First-principles data

## amorphous SiO2 with an orthorhombic Hf0.5Zr0.5O2(100) overlayer, Si atom (bonded to 3 O at 1.63 to 1.70 Å and 1 Al at 2.53 Å; bonded to the added Al; at the interface) at an O vacancy with 2 Al in place of Hf and Zr beside it (charge -2; 1.0 Å into the orthorhombic Hf0.5Zr0.5O2 from the interface) in a stack
HSE06 ΔSCF results
remark: atoms' shifts narrowly missed their lab check; one small model of the interface; the alloy is an ordered stand-in; the frozen core made Si's shifts 12% too large in test molecules
core-level Si 2p binding-energy shift (relative to the same atom without the defect): -2.01 eV

## structural model 3 of SiO2 on (001)-oriented Si, Si atom (bonded to 1 H at 1.69 Å and 4 Si at 2.34 to 2.49 Å; bonded to the added H; 7.8 Å into the Si from the other interface) at interstitial H (charge -1; 8.9 Å into the Si from the interface) in a stack
r2SCAN ΔSCF on HSE06 geometries results
remark: atoms' shifts narrowly missed their lab check; one small model of the interface; the frozen core made Si's shifts 12% too large in test molecules
core-level Si 2p binding-energy shift (relative to the mean line inside the Si without the defect): -0.47 eV